[ensemble Monte Carlo (on r2SCAN's valleys corrected by HSE06)] Cd4Te3Se (Pmm2, #25), bands: hse06, direction: fastest, kelvin: 300, field: 100, length: 50: maximum drift velocity of electrons = 1.48 10⁷ cm/s, field at which electrons reach 90% of their maximum velocity = 11 kV/cm, field at the electrons' peak velocity = 15 kV/cm, fall of the electrons' velocity between the field of its maximum and twice that field = 32 %, drift velocity of electrons at 100 kV/cm = 0.51 10⁷ cm/s, mean energy of electrons at 100 kV/cm = 1.150 eV